SnCl3 (R-3) | rVV10 | wavenumber of the lowest-lying optical phonon at the Brillouin zone centre (negative if imaginary): 32.76 cm^-1
monoclinic RuO4 (C2/c, monoclinic), under 6 GPa | MACE-MPA-0+D3(BJ) (machine-learned potential) | wavenumber of the lowest-lying optical phonon at the Brillouin zone centre (negative if imaginary): 71.33 cm^-1
TaNb2AsSb2 (Imm2) | r²SCAN | wavenumber of the lowest-lying optical phonon at the Brillouin zone centre (negative if imaginary): 38.67 cm^-1
tetragonal Cu2ScAlSe4 (I-42m, tetragonal) | PET-OMat-S (machine-learned potential) | wavenumber of the lowest-lying optical phonon at the Brillouin zone centre (negative if imaginary): 54.43 cm^-1
stannite Cu2CoSiS4 | GGA-PBEsol (remark: not the ground state) | wavenumber of the lowest-lying optical phonon at the Brillouin zone centre (negative if imaginary): 91.59 cm^-1
Ga4NPAs2 (P-42m) | LDA | wavenumber of the lowest-lying optical phonon at the Brillouin zone centre (negative if imaginary): 90.76 cm^-1
Rb2NaZrOF5 (I4mm) | r2SCAN+D3(BJ)-ATM | wavenumber of the lowest-lying optical phonon at the Brillouin zone centre (negative if imaginary): 38.23 cm^-1 | mean electronic dielectric constant ε∞: 2.254 | long-wavelength index of refraction (isotropic average): 1.501 | birefringence (ne − no): 0.044
trigonal In3Al3P2Sb4 (P3m1, trigonal) | N12 | wavenumber of the lowest-lying optical phonon at the Brillouin zone centre (negative if imaginary): 27.71 cm^-1
MgHgS2 (Pmc21) | PET-OMAD-S (machine-learned potential) | wavenumber of the lowest-lying optical phonon at the Brillouin zone centre (negative if imaginary): 21.21 cm^-1 | κl,avg (300 K): 1.428 W/(m·K) | direction-averaged lattice contribution to the thermal conductivity at room temperature with every element isotopically pure: 1.444 W/(m·K)
K2CdSiS3Te (Cm), on the lattice of Ag2CdSiS3Te | PET-MAD-S 1.6 (machine-learned potential) | wavenumber of the lowest-lying optical phonon at the Brillouin zone centre (negative if imaginary): -39.48 cm^-1
tetragonal ordered AlP0.5As0.5 (P-4m2, tetragonal), under 1 GPa | r²SCAN | wavenumber of the lowest-lying optical phonon at the Brillouin zone centre (negative if imaginary): 129.1 cm^-1 | κl,avg (300 K): 66.98 W/(m·K) | lattice contribution to the thermal conductivity normal to the c axis at room temperature: 71.58 W/(m·K) | κL along the c axis at room temperature: 57.81 W/(m·K) | direction-averaged lattice contribution to the thermal conductivity at room temperature with every element isotopically pure: 66.98 W/(m·K)
trigonal Hf3S5Te (P31m, trigonal) | rVV10 | wavenumber of the lowest-lying optical phonon at the Brillouin zone centre (negative if imaginary): 52.62 cm^-1
monoclinic ordered Cs0.5Rb0.5TlHgS2 (P2, monoclinic) | r²SCAN | wavenumber of the lowest-lying optical phonon at the Brillouin zone centre (negative if imaginary): 13.37 cm^-1 | mean electronic dielectric constant ε∞: 4.594 | long-wavelength index of refraction (isotropic average): 2.143
orthorhombic PdSiSO2 (Pmma, orthorhombic), under 4 GPa | rVV10 | wavenumber of the lowest-lying optical phonon at the Brillouin zone centre (negative if imaginary): 114.8 cm^-1
Li2KI3 (P-4m2), at 4 GPa | GGA-PBEsol | wavenumber of the lowest-lying optical phonon at the Brillouin zone centre (negative if imaginary): 19.13 cm^-1 | mean electronic dielectric constant ε∞: 3.728 | long-wavelength index of refraction (isotropic average): 1.931 | birefringence (ne − no): 0.019
tetragonal Ti8Fe3Ni (P422, tetragonal) | GGA-PBEsol | wavenumber of the lowest-lying optical phonon at the Brillouin zone centre (negative if imaginary): 115.6 cm^-1